According to r²SCAN on r²SCAN+rVV10 geometries, a C atom (bonded to 2 O and C) of intact adsorbed CF3COOH on fluorinated (-111) surface of monoclinic HfO2 with 18.3 F atoms per nm² (adsorption density 0.76 nm⁻²) (remark: the surface is metastable, as it has a lower form; a bond of the surface opens) has a Bader atomic charge q(C) in the electronic ground state of 1.73 e.
At the r²SCAN on r²SCAN+rVV10 geometries level, a C atom (in C2H5Zn; bonded to 3 H and C) of the adsorbed product of the step N-H* + ZnEt2 → N-ZnEt* + C2H6 on TiN(111) with NH adsorbed at 100% of the lattice positions that the next N atoms would occupy (adsorption density 1.08 nm⁻²) (remark: an idealized termination; the product may have lower forms; the hole is probably overscreened in this small cell) shows a Bader charge of C with the core hole (hole charge included) of -1.15 e and a Bader electrons gained by the adsorbate upon core-hole creation (overestimates the charge transfer) of 0.51.
At the r²SCAN on r²SCAN+rVV10 geometries level, a C atom (in a molecule with no bond to the surface; bonded to 3 H and O) of intact adsorbed SiMe3(OMe) on hydroxylated α-Al2O3(0001) termination with 15.3 μ-OH/nm² (adsorption density 0.73 nm⁻²) shows a Bader atomic charge q(C) in the electronic ground state of 0.49 e, a Bader charge of C with the core hole (hole charge included) of -0.58 e and a Bader electrons gained by the adsorbate upon core-hole creation (overestimates the charge transfer) of 0.07.
According to r²SCAN on r²SCAN+rVV10 geometries, a C atom (in C4H10BO2; bonded to 3 H and C; one of 2 alike) of the adsorbed product of the step O-H* + B(OEt)3 → O-B(OEt)2* + EtOH on α-cristobalite SiO2(101) with 4.9 Q³ silanols/nm² (adsorption density 0.61 nm⁻²) (remark: the product may have lower forms) has a Bader atomic charge q(C) in the electronic ground state of -0.01 e, a Bader charge of C with the core hole (hole charge included) of -1.10 e and a Bader electrons gained by the adsorbate upon core-hole creation (overestimates the charge transfer) of 0.05.
At the r²SCAN on r²SCAN+rVV10 geometries level, a C atom (bonded to H, O and 2 C) of intact adsorbed iPrOH on hydroxylated (0001) slab of wurtzite ZnO (bridging OH: 5.6 nm⁻²) (adsorption density 0.92 nm⁻²) (remark: the slab has an unscreened polarization field; at best metastable, as a reacted form is lower; a bond of the surface opens) shows a Bader atomic charge q(C) in the electronic ground state of 0.58 e, a Bader charge of C with the core hole (hole charge included) of -0.56 e and a Bader electrons gained by the adsorbate upon core-hole creation (overestimates the charge transfer) of 0.15.